Calculated properties

[rVV10] Pt in Fm-3m, no. 225: average DOS within approximately ±0.2 eV of the Fermi level = 2.002 states/eV per atom, average Fermi velocity = 3.855 10⁵ m/s, arithmetic mean of the Voigt and Reuss shear moduli = 47.21 GPa, isotropic Young's modulus in the Voigt–Reuss–Hill (VRH) scheme = 132.4 GPa, C11 = 276.1 GPa, C12 = 200.8 GPa; vs measured: shear modulus 59.7 GPa, Young's modulus 168 GPa (293 K), C11 346.7 GPa (fcc, 298 K), C12 250.7 GPa (cubic, single crystal)
[LDA] In2MnFeO6 in P-6m2, no. 187, +1.12% shear strain between [0001] and [1-100]: net magnetization = 0.86 Bohr magnetons per atom
[PBE] Al4PAs2Sb in I-42m, no. 121: elastic Debye temperature θD = 381.6 K
[HSE06] 2H delafossite CuAlO2: calculated Eg (direct) = 4.025 eV
[PBEsol] Pd6TlBBi in P-6, no. 174: average DOS within approximately ±0.2 eV of the Fermi level = 0.352 states/eV per atom
[LDA] Ga2Al2PAs3 in P-4m2, no. 115, +1% biaxial strain in the (001) plane, other dimensions held: reciprocal of the direction-averaged inverse hole effective mass = 0.160 m0
[PET-OMat-S+D3(BJ) (machine-learned potential)] AlB5N6 in P-6m2, no. 187: heat of formation = -0.80 eV per atom
[r2SCAN] CsScBr2Cl in P4/mmm, no. 123, +2.25% biaxial strain in the (110) plane: average DOS within approximately ±0.2 eV of the Fermi level = 0.558 states/eV per atom